| compound | space group | system | method | remark | calculated energy band gap [eV] |
|---|---|---|---|---|---|
| iridium sesquisulfide (Ir2S3) | #60 | (010) surface plane, 9.0 Å thin film | r2SCAN | doubtful: the gap is so narrow that the bands may be crossed or inverted | 0.10 |